DFT (r2SCAN) predicts that a free-standing 2D crystal of Ga3TeSe2 has an EA of 3.69 eV.
DFT (PBEsol) gives a neutral Br antisite on the As site (site 2 of 2) in Cu6As2P3Br3 in R3 (28-atom supercell, elemental reference states) (remark: doubtful: it includes the strain energy of another functional's geometry) a ΔEf of 0.39 eV.
DFT (PBE) gives ordered MgHfZr0.5Ti0.5O5 in Cm (remark: doubtful) a mh* (harmonic average over directions) of 3.336 m_e.
DFT (PBE) gives zincblende InBi (110) (9.7 Å thick film) a surface energy σ of 0.25 J/m^2.
DFT (r2SCAN) gives spinel Ge3N4 a conduction-band effective mass of 0.39 m_e.
vdW-DF-cx gives a neutral vacant N site (next to 2 Al and 4 Sc) in ordered Sc0.75Al0.25N in Pm-3m (32-atom supercell, elemental reference states) (remark: doubtful: it includes the strain energy of another functional's geometry) a ΔEf of 3.99 eV.
r2SCAN+rVV10 gives SnPtS4 in P2/m a theoretical minimum direct band gap of 1.261 eV.
DFT (r2SCAN) gives t-ZrO2 a theoretical E_gap of 4.60 eV. When it is measured, the band gap is 5.8 eV (tetragonal).
DFT (PBEsol) predicts that substitutional Sn on the As site (next to 3 Ga and 1 In) in ordered In0.5Ga0.5P0.5As0.5 in P3m1 (25% Sn doping) has a cell length a of 4.072 angstrom, a cell parameter along the c axis of 13.75 angstrom, an average nearest-neighbor distance at the 4-coordinate dopant site of 2.696 angstrom and a volume change per atom of 2.641 %.
revPBE gives a (110)-oriented film of GaSb (thickness: approx. 9 Å) a theoretical E_gap of 0.64 eV.
rev-vdW-DF2 predicts that a sheet of FeC2N2Te2 in C2/m (2 layers) (remark: doubtful) has a mh* (harmonic average over directions) of 1.743 m_e.
PW91 gives the (100) facet of pyrolusite (MnO2) (4.5 Å thick film) (remark: not the ground state) a magnetic moment per atom of 1.00 μB per atom.
DFT (LDA) gives Ag4BrCl3 in Pm-3m a mixing enthalpy with respect to Fm-3m AgCl and Fm-3m AgBr of 7.682 meV atom⁻¹.
hybrid DFT (HSE06) gives Cs2TiPCl (11-20) in P-6m2 (4.3 Å thick film) (remark: doubtful: this k-mesh is coarse for a metal) a VBM depth below vacuum of 3.55 eV.
DFT (PBEsol) predicts that ordered Sr2.5Ca0.5Sn0.5Ge0.5O in Amm2 has a bulk modulus B0 of 51 GPa.
DFT (r2SCAN) gives CaMn2P2 (11-20) in P-3m1 (5.6 Å thick film) a D(E) averaged from about 0.2 eV below to about 0.2 eV above EF of 0.549 states/eV per atom, a spin polarization near the Fermi level of 10.83 % and a largest atomic spin magnetic moment of 3.256 Bohr magnetons.